Simulation summary

| Crystal | Symmetry | Method | Remark | Energy of formation [eV/atom] |
|---|---|---|---|---|
| hexagonal Hf1 S1 Se1 | P6̄m2 | optB88-vdW | - | -1.44 |
| InGaPSb | Pmm2 | PET-OMAD-S (machine-learned potential) | - | -0.13 |
| Cu2GaAlO4 | P-3m1 | revTPSS | doubtful: it includes the strain energy of another functional's geometry | -1.67 |
| La2Y2Si3 | P-6m2 | PET-OMAD-S (machine-learned potential) | - | -0.38 |
| trigonal Ga2 In1 O6 Y1 | P3̄m1 | r²SCAN | doubtful: it includes the strain energy of another functional's geometry | -2.45 |
| trigonal Cd4 S1 Se2 Te1 | P3m1 | PET-OMAD-S (machine-learned potential) | - | -0.51 |
| orthorhombic Ba2 Cr3 Mg1 O9 | Fmm2 | PBE+U | - | -2.38 |
| monoclinic N4 Si2 Zr1 | Pm | PET-MAD-S 1.6 (machine-learned potential) | - | -1.20 |